Within r2SCAN+rVV10, NaGeSbO5 (C2/c, monoclinic) is found to have a formation energy from the elements of -1.86 eV/atom.